Simulation summary

Compound	Symmetry	Case	Functional	Remark	Highest zone-center phonon [cm-1]
CuNbO3	C2/m	+3% biaxial strain in the (100) plane	PBEsol	without LO-TO splitting	879